compound & space group & theory & net magnetic moment μ [Bohr magnetons per atom] \\
\hline
triclinic Mn₉Al₂Si₈O₂₄(OH)₈ & P-1, No. 2 & r²SCAN+U & 0.1 \\
monoclinic CaLa₃Co₂O₈ & Cm, No. 8 & r²SCAN+U & 0.0 \\